CaTl3 in Pm-3m, (111) surface, 5.5 Å film by PBEsol -> surface energy 0.48 J/m²
SnZnCa2 in P4/mmm, neutral tin on the zinc site, 32-atom cell, chemical potentials of the pure elements by rev-vdW-DF2 -> defect formation energy -0.41 eV
MgCu2V2O8 in C2/m by PBEsol (remark: not the ground state) -> density of states within about 0.4 eV of the Fermi level 0.200 states/eV per atom, spin polarisation near the Fermi level -51.82 %, largest spin moment on one atom 0.519 μB
Rh3Al in I4/mmm, (100) surface, 7.6 Å film by PBEsol -> work function 4.93 eV
PdMoTiZr in F-43m, neutral vacant molybdenum site, 32-atom cell, chemical potentials of the pure elements by TM (remark: doubtful: it includes the strain energy of another functional's geometry) -> defect formation energy 1.23 eV
WC-type ZrSe, (11-20) slab, d_slab = 5.3 Å by HSE06 (remark: doubtful: it includes the strain energy of another functional's geometry) -> surface energy 1.42 J/m²
SnZr4S8 in R-3m, neutral interstitial zirconium, 26 atoms per supercell by r2SCAN -> largest shift of a host atom 0.345 Å
Al3Pd4Y in R-3m, neutral palladium on the yttrium site, 32-atom cell, chemical potentials of the pure elements by HSE06 (remark: doubtful: it includes the strain energy of another functional's geometry) -> defect formation energy 1.97 eV
Ni5CuAl4 in P4/mmm, (110) surface, 4.1 Å film by HSEsol (remark: doubtful: it includes the strain energy of another functional's geometry) -> surface energy 1.93 J/m²
In2Ag2Au2BiSb in Amm2 by optB88-vdW (remark: doubtful: it includes the strain energy of another functional's geometry) -> energy of formation 0.03 eV per atom
Pt2MnO6 in P-31m by r2SCAN+rVV10 -> net moment 0.33 μB per atom
Hg3MgSeTe3 in R3m, (11-20) slab, d_slab = 6.8 Å by PBEsol -> calculated smallest direct gap 1.006 eV
W3TaN4 in Pmm2, neutral vacant nitrogen site (site 3 of 4), 32-atom cell, chemical potentials of the pure elements by PBEsol -> defect formation energy 1.66 eV
CsClF2 in C2/m by HISS+SOC -> calculated band gap 6.58 eV
NaSO4 in P-1, (001) slab, d_slab = 11.5 Å by r2SCAN -> calculated band gap 4.61 eV
TiNb2Hf2C5 in R3m by optB88-vdW -> density of states within about 0.4 eV of the Fermi level 0.290 states/eV per atom
L12 Pd3Fe, (311) slab, d_slab = 5.8 Å by AM05 -> density of states within about 0.2 eV of the Fermi level 0.884 states/eV per atom, largest spin moment on one atom 3.426 μB
AlY2CaO in P4/mmm, neutral vacant oxygen site, 30 atoms per supercell by HSE06 -> density of states within about 0.4 eV of the Fermi level 0.452 states/eV per atom
Cu2PdY3Mg3 in P-62m, (10-10) slab, d_slab = 19.2 Å by PBEsol -> work function 3.21 eV
B19 AuTi in Pmma by PBEsol+DMFT -> largest lasting moment of a d shell in the paramagnet 0.584 μB, largest instantaneous moment of a d shell 1.746 μB
tin selenide in I4/m, bismuth-for-tin substitution, 1 in every 12 substituted by HSE06 (remark: doubtful: it includes the strain energy of another functional's geometry) -> substitution energy 1.15 eV
AlGa5N5As in P3, neutral vacant gallium site (site 3 of 3), 36 atoms per supercell by r2SCAN -> mean outward shift of the defect site's first shell of neighbours 0.326 Å, largest shift of a host atom 0.399 Å
PdLi2Sb in F-43m, neutral vacant antimony site, 32 atoms per supercell by r2SCAN -> density of states within about 0.4 eV of the Fermi level 0.312 states/eV per atom
AlPd3Ni3Ti5 in Imm2 by PBEsol -> density of states within about 0.4 eV of the Fermi level 1.091 states/eV per atom, energy of mixing from Ti5Ni6Al and Ti5Pd6Al in the Immm structure 36.26 meV/atom